aluminum (100) (clean starting surface, added chlorine coverage 0.8 nm⁻²), recoil ejection of Cl from the surface, PKA: outermost Cl with 2 Cl–Al bonds to the surface, E_PKA = 3.972 eV, direction: outward normal, cell: 1.27 nm², temperature: 0 K, one trajectory by r²SCAN molecular dynamics (remark: the fragment may still share charge with the slab where its flight was stopped) -> rise of the Cl (at 12.98 fs) 0.59 Å, rise of the Cl (at 23.96 fs) 1.03 Å, rise of the Cl (at 39.03 fs) 1.56 Å, rise of the Cl (at 53.56 fs) 2.01 Å, rise of the Cl (at 73.72 fs) 2.54 Å, rise of the Cl (at 96.52 fs) 3.07 Å